First-principles data

formula, symmetry, method, remark, result
Cu2GeTe2S, Imm2, r²SCAN, -, elastic stiffness C11 98.8 GPa; elastic stiffness C12 34.5 GPa; elastic stiffness C13 57.7 GPa; elastic stiffness C22 108 GPa; elastic stiffness C23 43.1 GPa; elastic stiffness C33 75.9 GPa
triclinic C₁₅H₁₂N₄, P-1, r2SCAN+rVV10, -, elastic stiffness C44 6.6 GPa; elastic stiffness C55 4.0 GPa; elastic stiffness C66 2.1 GPa; elastic stiffness C14 1.5 GPa; elastic stiffness C15 1.2 GPa; elastic stiffness C16 2.0 GPa
rhombohedral Rh₃Mg₂Sb₂, R3m, r²SCAN, -, elastic stiffness C11 233 GPa; elastic stiffness C12 91.1 GPa; elastic stiffness C13 82.3 GPa; elastic stiffness C33 218 GPa; elastic stiffness C44 64.8 GPa; elastic stiffness C14 2.0 GPa
TaFeB3, Cmcm, r²SCAN, -, elastic stiffness C11 472 GPa; elastic stiffness C12 135 GPa; elastic stiffness C13 153 GPa; elastic stiffness C22 562 GPa; elastic stiffness C23 102 GPa; elastic stiffness C33 614 GPa
AgSO3F, C2/m, r2SCAN+rVV10, elastically unstable, elastic stiffness C44 5.4 GPa; elastic stiffness C55 13.9 GPa; elastic stiffness C66 1.3 GPa; elastic stiffness C15 1.6 GPa; elastic stiffness C25 -1.9 GPa; elastic stiffness C35 1.2 GPa
orthorhombic Al₃TaTi₂, Cmmm, r²SCAN, -, elastic stiffness C44 132 GPa; elastic stiffness C55 130 GPa; elastic stiffness C66 112 GPa
hexagonal PbCuY, P6₃mc, r²SCAN, -, elastic stiffness C11 149 GPa; elastic stiffness C12 59.1 GPa; elastic stiffness C13 41.0 GPa; elastic stiffness C33 120 GPa; elastic stiffness C44 60.5 GPa
Nb3N, Pnma, r²SCAN, -, elastic stiffness C11 368 GPa; elastic stiffness C12 109 GPa; elastic stiffness C13 126 GPa; elastic stiffness C22 427 GPa; elastic stiffness C23 108 GPa; elastic stiffness C33 385 GPa
monoclinic La₃Ge₃Br₂, C2/m, r2SCAN+rVV10, -, elastic stiffness C11 101 GPa; elastic stiffness C12 42.9 GPa; elastic stiffness C13 33.3 GPa; elastic stiffness C22 101 GPa; elastic stiffness C23 44.7 GPa; elastic stiffness C33 104 GPa
tetragonal InZr₃N, P4/mbm, r²SCAN, -, elastic stiffness C11 262 GPa; elastic stiffness C12 89.0 GPa; elastic stiffness C13 108 GPa; elastic stiffness C33 185 GPa; elastic stiffness C44 37.3 GPa; elastic stiffness C66 74.5 GPa
monoclinic GaInSr, C2/m, r²SCAN, -, elastic stiffness C44 33.2 GPa; elastic stiffness C55 21.9 GPa; elastic stiffness C66 31.3 GPa; elastic stiffness C15 0.4 GPa; elastic stiffness C25 9.7 GPa; elastic stiffness C35 -8.4 GPa
monoclinic Ir₃RhSi₄, Pm, r²SCAN, -, elastic stiffness C46 -1.3 GPa